According to HSE, C_O–Si_Al in alpha-Al2O3 (No. 167) (charge +1, spin 1, about C1 symmetry, nucleus: O with 4 Al at 1.85 to 1.99 Å, 2.66 Å from the atom with the most spin) has a p-projected spin magnetization within the atom's PAW sphere of 0.038 electrons. According to HSE, the point defect Y_Hf in ferroelectric orthorhombic HfO2 (charge +1, spin 1, about C1 symmetry, nucleus: O with 2 Hf at 2.11 to 2.14 Å, 1 O at 2.32 Å and 1 Y at 2.37 Å, 4.39 Å from the atom with the most spin) (remark: a lower, rearranged state exists; the defect's images may have set the spin's place; the electron may be partly the host's own) has a p-projected spin magnetization within the atom's PAW sphere of 0.487 electrons.